First-principles data

Within r²SCAN, cubic Ag1 Pd2 Sn1 [Fm-3m, cubic] is found to have a theoretical band-gap energy of 0.0 eV.
Within HSE, KAgSe [P4/nmm] is found to have a theoretical band-gap energy of 1.4 eV.
Within HSE, FrLi2P [Pmmn] is found to have a theoretical band-gap energy of 1.1 eV.
Within r²SCAN, the (100) monoclinic Fe4 Ni1 Pd2 Pt2 surface [C2/m, monoclinic] (10.7 Å film) is found to have a theoretical band-gap energy of 0.0 eV.
Within MVS, orthorhombic SmVO3 is found to have a theoretical band-gap energy of 0.0 eV.
Experimentally, bulk P1 Rh1 Ta1 (C37 (Co2Si type), Pnma) has a band gap of 0 eV (a metal, no gap). Within HISS, the (001) orthorhombic P1 Rh1 Ta1 surface [Pnma, orthorhombic] (10.7 Å film) is found to have a theoretical band-gap energy of 0.0 eV.
the (010) orthorhombic Au5 Ga1 Sc6 surface [Cmmm, orthorhombic] (21.4 Å film) was studied in GGA-PBEsol, where its theoretical band-gap energy equals 0.0 eV.
the (110) cubic Ni1 Ru1 Sc1 Zn1 surface [F-43m, cubic] (4.3 Å film) was studied in HSE, where its theoretical band-gap energy equals 0.0 eV.
Within HSE, orthorhombic ordered Zn0.6Hg0.4Se0.4Te0.6 [Imm2, orthorhombic] is found to have a theoretical band-gap energy of 0.8 eV.
the (100) tetragonal Rh1 Sr1 Zn1 surface [P4/nmm, tetragonal] (9.0 Å film) was studied in AM05, where its theoretical band-gap energy equals 0.0 eV.
the (10-11) hexagonal Hg2 Yb1 surface [P6/mmm, hexagonal] (10.6 Å film) was studied in HSE03, where its theoretical band-gap energy equals 0.0 eV.
Within r²SCAN+rVV10, Ca2Al2O5 [Ima2] is found to have a theoretical band-gap energy of 4.2 eV.